Calculated properties

Formula	Space group	Method	Permittivity at 633 nm (ε1)	Permittivity at 633 nm (ε2)
Ni$_3$Pt$_2$Zn$_4$	C2/m, no. 12	r²SCAN	-9.4	18
TbFeSi	P4/nmm, no. 129	r²SCAN	0.34	15
Sn$_4$Sb$_3$Se	Cmmm, no. 65	r2SCAN+rVV10	-19	30
Tm$_2$Pt	Pnma, no. 62	r²SCAN	3.0	18
CaRh$_2$Bi$_2$	P2$_1$/m, no. 11	r²SCAN	-5.2	14
Mg$_6$Ir$_7$Al$_{16}$	Fm$\bar{3}$m, no. 225	r²SCAN	-2.5	13
HfP	R3m	r²SCAN	3.3	22
Ni$_5$ZnAl$_6$	Cmmm, no. 65	r²SCAN	5.7	17
AgTe$_2$	Pa$\bar{3}$, no. 205	r2SCAN+rVV10	7.3	11
LaSbTe	Pnma, no. 62	r2SCAN+rVV10	3.1	7.4
Ba$_2$CuAu$_3$Al$_4$	P$\bar{4}$m2, no. 115	r²SCAN	-9.9	17
ZnAlSn$_2$As$_4$	I$\bar{4}$2m, no. 121	r2SCAN+rVV10	9.8	1.8